{"formula": "PH₃(ads) on clean Cu(100)", "case": "coverage 0.99 per nm², intact", "xc": "r2SCAN+rVV10", "minimum P-Cu distance between adsorbate P and surface Cu [angstrom]": 2.22, "largest Δr(P–H) upon adsorption [angstrom]": -0.005}